Computed values

WC predicts that the (001) surface plane of monoclinic AgAsO2 (C2, no. 5) (12.6 Å film) has an ionization energy of 5.17 eV. r²SCAN predicts that the (11-20) surface of WC-type MoN (P-6m2) (4.3 Å film) (remark: doubtful: it includes the strain energy of another functional's geometry) has an E_surf of 2.20 J m⁻².